pyrite-type RhO2, (110) slab, 6.8-Å-thick slab by mBEEF → computed Eg 0.00 eV
Al2BPAs2 (space group P3m1) by HSE06 (remark: doubtful: it includes the strain energy of another functional's geometry) → enthalpy of formation -0.23 eV per atom